Simulation summary

Formula  Space group  System  Method  Remark  ρλ figure of merit for c-axis transport [10⁻¹⁶ Ω m²]
Ta4GaSi  I422  -  r2SCAN  -  8.588
Pd2AuSn2  P3m1  -  PBEsol  -  24.19
Ag2Cu  P4/mmm  -  r2SCAN  -  8.866
CaZn$_{3}$Al  I4mm, No. 107  -  PBEsol  -  9.538
LaLiAuAg  R3m  on the lattice of LaPdAuAg  r2SCAN  doubtful: two programs disagree under PBEsol  21.54
BaPd$_{2}$P$_{2}$  P4/mmm, No. 123  -  PBEsol  -  38.58
SrMgGa$_{4}$  P-6m2, No. 187  -  r2SCAN  -  28.10
YGa$_{2}$Ge$_{2}$  P-3m1, No. 164  keeping the YAl$_{2}$Ge$_{2}$ lattice  PBEsol  doubtful  31.35
Ag$_{3}$Au$_{2}$Zn  P4/mmm, No. 123  -  PBEsol  -  9.756
Ir$_{3}$InAl$_{2}$  P4/mmm, No. 123  -  r2SCAN  -  10.56
RuPt$_{2}$AuAl$_{2}$  P-4m2, No. 115  keeping the RuPt$_{2}$CuAl$_{2}$ lattice  PBEsol  -  43.25
LaZrAs  P4/nmm, No. 129  -  r2SCAN  -  35.19
ZnIr$_{2}$Sn$_{2}$  P-3m1, No. 164  keeping the MgIr$_{2}$Sn$_{2}$ lattice  PBEsol  -  20.52
AgNiP  P4/nmm, No. 129  -  PBEsol  -  10.35
ZrVB4  P6/mmm  on the lattice of TaVB4  r2SCAN  -  11.31
LuNi$_{2}$P$_{2}$  P-3m1, No. 164  -  PBEsol  -  11.43